Simulation summary

crystal; system; theory; remark; axial hyperfine parameter b of ⁹¹Zr (defined by A∥ = a + 2b) [MHz]
baddeleyite (zirconium(IV) oxide); Ge_Zr-O_i pair, charge +1, spin 1/2, about C1 symmetry, nucleus: Zr with 8 O at 2.07 to 2.83 Å, 2.21 Å from the atom with the most spin; HSE06 hybrid DFT; the isotropic part lacks core polarization; -1.30